First-principles data

When a two-dimensional crystal of I3 Ru1 is calculated with PBEsol, the lattice constant a is 6.786 Å and the height between the outermost atoms is 3.010 Å.

We ran PBEsol on Pb4 S3 Se3 Sn2 (P1) and found that its lattice constant a is 4.197 Å, its lattice constant b is 7.288 Å and its lattice constant c is 11.14 Å.